Computed values

GW (G₀W₀@r2SCAN) run on Tl₃HoS₃ [No. 11] (remark: 4f levels left out) finished: theoretical VBM–CBM gap = 1.95 eV